According to r2SCAN with HSE06 band edges, a thulium atom occupying an yttrium lattice site (Tm$_{\mathrm{Y}}$) in orthorhombic yttrium fluoride (Pnma, no. 62) (optimal growth conditions for forming the defect) has a formation energy with Fermi level in mid gap of 0.15 eV.